gaseous Si(allyl)(OMe)3, name: (allyl)trimethoxysilane / r2SCAN-D4//ωB97X-D3(BJ) (remark: not checked against measurements) / adiabatic IE 7.97 eV
gaseous VCl3(NHMe), name: trichloro(methylamido)vanadium / CCSD(T)//ωB97X-D3(BJ) (remark: not checked against measurements; a large triples correction; the ion is at best metastable) / adiabatic IE 8.27 eV
gaseous Y(NH2)(NMe2), name: amido(dimethylamido)yttrium / ωB97M-V//ωB97X-D3(BJ) (remark: not checked against measurements) / adiabatic IE 5.23 eV
gaseous NbF4(NHMe), name: tetrafluoro(methylamido)niobium / CCSD(T)//ωB97X-D3(BJ) (remark: not checked against measurements; the ion is at best metastable) / adiabatic IE 9.39 eV